r²SCAN shifted to the HSE06 gap run on Cs2KTlF6 in #12 finished: long-wavelength limit of the optical refractive index n∞ = 1.52, high-frequency dielectric constant = 2.30, 589 nm refractive index = 1.53, static electronic birefringence = 0.001, birefringence at 589 nm = 0.001, Abbe number = 62
HSE06 hybrid DFT run on KCaLaCl6 in P-31c finished: calculated band gap Eg = 6.58 eV
r2SCAN meta-GGA run on Sr8PdAu2 in #12 finished: single-crystal elastic constant C11 = 35.6 GPa, single-crystal elastic constant C12 = 17.6 GPa, single-crystal elastic constant C13 = 13.8 GPa, single-crystal elastic constant C22 = 32.3 GPa, single-crystal elastic constant C23 = 14.9 GPa, single-crystal elastic constant C33 = 33.9 GPa
r2SCAN meta-GGA run on coesite (SiO2) in #15 finished: electron occupation of the 3p subshell per silicon atom = 0.9, centroid of the occupied Si 3p PDOS (E_VBM = 0) = -4.76 eV, electron occupation of the 2p subshell per oxygen atom = 5.2, centroid of the occupied O 2p PDOS (E_VBM = 0) = -2.82 eV
r²SCAN+rVV10 run on C16H13ClN2S in #2 finished: C–H nearest-neighbor distance = 1.08 angstrom, C–N nearest-neighbor distance = 1.16 angstrom, C–C nearest-neighbor distance = 1.37 angstrom, C–S nearest-neighbor distance = 1.72 angstrom, C–Cl nearest-neighbor distance = 1.74 angstrom
r2SCAN meta-GGA run on RbPa(PO4)2 in #147 finished: V/N = 17.4 Å3/atom
r2SCAN meta-GGA run on ZnTa2(P2O7)3 in #14 finished: slope of Eg versus pressure = -36.7 meV/GPa, calculated band gap volume deformation potential = 1.31 eV, calculated derivative of the smallest direct gap with respect to ln V = 1.64 eV, modulus of hydrostatic compression = 35.7 GPa
r²SCAN+rVV10 run on Ag2MgSbSe4 in I-4 finished: Ag 4d PDOS at EF (states/eV/Ag atom) = 0.13, Sb 5s PDOS at EF (states/eV/Sb atom) = 0.64, Sb 5p PDOS at EF (states/eV/Sb atom) = 0.032, Se 4p PDOS at EF (states/eV/Se atom) = 0.66
r2SCAN meta-GGA run on MnNi6Al5 in #65 finished: DOS at EF = 0.43 per eV per atom
r²SCAN+rVV10 run on BaC2O4·2H2O in #14 finished: single-crystal elastic constant C44 = 17.8 GPa, single-crystal elastic constant C55 = 16.9 GPa, single-crystal elastic constant C66 = 15.9 GPa, single-crystal elastic constant C15 = -6.0 GPa, single-crystal elastic constant C25 = -7.2 GPa, single-crystal elastic constant C35 = 3.7 GPa
r2SCAN meta-GGA run on SrCa3Pt2 in #26 finished: DOS at the Fermi level (SOC included) = 0.31 per eV per atom
r2SCAN meta-GGA run on SrI2-type CaCl2 finished: electron density-of-states effective mass = 5.6 m_e, conduction band effective density of states Nc at 300 K = 3.4e+20 per cm³, gap to the next-higher conduction band = 0.00 eV, mh* = 6.8 m_e, density-of-states mass md* for holes = 12 m_e, effective density of states in the valence band at 300 K = 1e+21 per cm³
r2SCAN meta-GGA run on TbRuGa3 in Pm-3m finished: ε″ (interband, 3 eV) = 15, ε″ (interband, 5 eV) = 10
r2SCAN meta-GGA run on Ti4Ta4W3 in C2/m finished: single-crystal elastic constant C11 = 276 GPa, single-crystal elastic constant C12 = 148 GPa, single-crystal elastic constant C13 = 133 GPa, single-crystal elastic constant C22 = 280 GPa, single-crystal elastic constant C23 = 138 GPa, single-crystal elastic constant C33 = 283 GPa
HSE06 hybrid DFT run on BaMnSi3O9 in P-6c2 finished: largest absolute integrated magnetization in any Mn atomic sphere = 2.60 μB
r²SCAN+rVV10 run on RbLaGeSe4 in #4 finished: centroid of the occupied Ge 4s PDOS (E_VBM = 0) = -9.37 eV, electron occupation of the 4p subshell per germanium atom = 2.3, electron occupation of the 4p subshell per selenium atom = 4.6, centroid of the occupied Se 4p PDOS (E_VBM = 0) = -1.77 eV